{"formula": "rhombohedral barium titanate", "case": "neutral Ba monovacancy, 35-atom cell, from the pure elements", "xc": "AM05", "remark": "doubtful: it includes the strain energy of another functional's geometry", "formation energy [eV]": 8.88}
{"formula": "In2GaAlP4", "sg": "P-42m", "case": "neutral antisite In on the Ga sublattice, 32-atom cell, from the pure elements", "xc": "MACE-MPA-0 (machine-learned potential)", "formation energy [eV]": 0.37}
{"formula": "GaAlSb2", "sg": "P3m1", "case": "neutral Sb-on-Ga antisite, 36-atom cell, from the pure elements", "xc": "MACE-MPA-0 (machine-learned potential)", "formation energy [eV]": 1.05}
{"formula": "CdHg3Se4", "sg": "P-42m", "case": "neutral Cd vacancy, under -0.5% of biaxial strain in the (001) plane, 32-atom cell, from the pure elements", "xc": "PBEsol+D3", "remark": "doubtful: it includes the strain energy of another functional's geometry", "formation energy [eV]": 2.78}
{"formula": "LaYGeO5", "sg": "Pc", "case": "neutral Ge monovacancy (site 1 of 2), 32-atom cell, from the pure elements", "xc": "DFT (r2SCAN)", "formation energy [eV]": 9.64}
{"formula": "Mg2SSe", "sg": "C2/m", "case": "neutral S monovacancy, under -2.4% of biaxial strain in the (11-20) plane ({110} on the underlying cubic axes), 72-atom cell, from the pure elements", "xc": "PET-MAD-S 1.6 (machine-learned potential)", "formation energy [eV]": 3.92}
{"formula": "SnSi4C5", "sg": "R3m", "case": "neutral Si monovacancy (site 4 of 4), 40-atom cell, from the pure elements", "xc": "PET-OMat-S (machine-learned potential)", "formation energy [eV]": 6.52}
{"formula": "Pb2SSe", "sg": "P4/nmm", "case": "neutral Cu interstitial, 32-atom cell, from the pure elements", "xc": "DFT-LDA", "remark": "doubtful: it includes the strain energy of another functional's geometry", "formation energy [eV]": 1.31}
{"formula": "iron palladium", "sg": "P6_3/mmc", "case": "neutral Pd monovacancy, 36-atom cell, Fe-rich", "xc": "PET-OMat-S (machine-learned potential)", "formation energy [eV]": 1.78}
{"formula": "In2NP", "sg": "R3m", "case": "neutral In monovacancy (next to 3 N and 1 P), 28-atom cell, from the pure elements", "xc": "DFT (PBE)", "formation energy [eV]": 3.53}
{"formula": "SrAu5", "sg": "P6/mmm", "case": "neutral Au monovacancy (8-fold site), 54-atom cell, Au-rich", "xc": "DFT (r2SCAN)", "formation energy [eV]": 0.75}
{"formula": "ZrTi3N4", "sg": "Pm-3m", "case": "neutral Zr vacancy, 32-atom cell, from the pure elements", "xc": "rev-vdW-DF2", "remark": "doubtful: it includes the strain energy of another functional's geometry", "formation energy [eV]": 3.97}